r2SCAN+rVV10 run on fluorinated (10-10) facet of wurtzite-phase ZnO carrying 11.9 F per square nanometre, ligand transfer F* + AlF(CH3)2 → CH3* + AlF2(CH3), which hands CH3 to a top Zn atom (originally bonded to 4 F and 1 O), A = 1.34 nm² per surface cell (remark: the surface is metastable, as it has a lower form) finished: new carbon–zinc bond length in the product = 2.11 Å